Simulation summary

the neutral complex [Sn(H$_{3}$SiO$_{4}$)(OH)(H$_{2}$O)$_{2}$] in water (seesaw, singlet, ligand bound by 1 O, protonated at O ×3; ligand, in any protonation state: silicate) was studied in ωB97M-V/SMD//B3LYP-D4 with no outer waters, where its IAO net charge q(Sn) equals 1.11 e, its IAO-derived net charge of bound H$_{3}$SiO$_{4}$ equals -0.72 e, its OH ligand charge (IAO) equals -0.55 e, its average H2O ligand charge (IAO) equals 0.08 e and its q$_{IAO}$(most positive H) equals 0.425 e.